Computed values

magnesium iodide (R-3m, no. 166), -1.6% biaxial strain in the (0001) plane by PBE+D4 -> computed lowest direct band-gap energy E_dir 3.677 eV